Formula, Symmetry, Case, Theory, Remark, E_form [eV atom⁻¹]
Ru3GaGe2, P6/mmm, "P6/mmm ordering, 30% unlike pairs", PET-OMAD-S (machine-learned potential), -, -0.01
MoReSe4, P-6m2, -, MACE-MPA-0 (machine-learned potential), doubtful: it includes the strain energy of another functional's geometry, -0.38